Calculated properties

crystal, space group, case, functional, remark, result
Y₄Cu₂Te₃, P-3m1, -, r2SCAN meta-GGA, -, theoretical density 6.16 g/cm^3; energy relative to competing phases 22 meV atom⁻¹; crystal binding energy relative to isolated atoms 4.57 eV atom⁻¹; DOS at EF 0.59 per eV per atom
Y₃Pt₂Ge₃, Cmcm, -, r2SCAN meta-GGA, -, enthalpy of formation -1.2 eV atom⁻¹
MnFe₃Al₄, P4/mmm, -, r2SCAN meta-GGA, -, surface energy γ of the lowest-energy face in its most stable termination 2.01 J m⁻²; work function of the most stable termination of the lowest-energy surface 4.54 eV; exposed Al fraction on the most stable surface (top view) 96 %
HfMo₇, C2/m, -, r2SCAN meta-GGA, -, volume per atom 16 A^3/atom
ScNbGe, P4/nmm, (001) slab, r2SCAN meta-GGA, -, work function Φ 2.6 eV
LiPtSc₆I₁₂, R-3, (21-31) slab, r2SCAN+rVV10, may be polar, surface energy σ 0.3 J m⁻²
YCu₂O₄, C2/c, (111) slab, r2SCAN+U+rVV10, -, surface energy σ 1.6 J m⁻²
theta-aluminum oxide, -, (100) slab, the study of adsorption in HSE06 (starting from r2SCAN's structures), -, HSE06 adsorption energy of F 2.54 eV
Hf₁₁WN₁₆, P-4, -, HSE06 hybrid DFT, -, theoretical density 13.05 g/cm^3; energy relative to competing phases 161 meV atom⁻¹
Hf₂TaC₃, Immm, (001) slab, "learned potential, on a structure that it relaxed and DFT didn't", -, "ΔE_H* (MLFF energy and relaxation, not DFT-relaxed) -0.01 eV"
Cu₃HfSe₄, P-43m, -, r2SCAN meta-GGA, -, K0 33 GPa
Ga2Cr7Te16, R-3m, -, r2SCAN+D4, -, exfoliation energy normalised by in-plane area 30.7 meV/Å^2; exfoliation energy excluding the vdW contribution 16.4 meV/Å^2
NaIrS₂, R-3m, (0001) slab, r2SCAN+rVV10, -, ionisation energy 2.0 eV
Pd₈AuZn₂, C2/m, (51-1) slab, r2SCAN meta-GGA, -, work function Φ 5.0 eV
Hf3CoIrCuInSb2, Pm, -, HSE06 hybrid DFT, -, theoretical band-gap energy 0.0 eV
Li2Mg3Ge2Se8, Pc, -, r2SCAN meta-GGA, -, enthalpy of formation -1.0 eV atom⁻¹
CsC₇Bi₃, Pc, -, r2SCAN meta-GGA, -, enthalpy of formation -0.1 eV atom⁻¹
NaTl₈YTe₆, I4/m, -, r2SCAN+rVV10, -, volume per atom 32 A^3/atom
Sc2Co21B6, Fm-3m, -, r2SCAN meta-GGA, -, theoretical band-gap energy 0.0 eV
Rb₄Sc₁₄Se₁₄S₇, C2/m, -, r2SCAN meta-GGA, -, theoretical density 3.95 g/cm^3; energy relative to competing phases 26 meV atom⁻¹; crystal binding energy relative to isolated atoms 4.94 eV atom⁻¹; DOS at EF 0.28 per eV per atom
TiTa₂Sb(PO₄)₆, R3, -, r2SCANh, -, enthalpy of formation -2.6 eV atom⁻¹
NiWN₂, P6₃/mmc, -, r2SCAN meta-GGA, -, theoretical density 11.81 g/cm^3; energy relative to competing phases 94 meV atom⁻¹; crystal binding energy relative to isolated atoms 5.81 eV atom⁻¹; DOS at EF 0.02 per eV per atom
La12Mo11O36, P-1, -, r2SCAN+U, -, theoretical band-gap energy 1.5 eV
Na₃Al₁₃Te₂₀, R3, (11-20) slab, r2SCAN+rVV10, -, surface energy σ 0.3 J m⁻²